Computed values

rev-vdW-DF2 run on S₅Sc₈Se₇ [#5] (remark: doubtful: it includes the strain energy of another functional's geometry) finished: mixing enthalpy with respect to Fddd Sc₂S₃ and Fddd Sc₂Se₃ = 6.991 meV/atom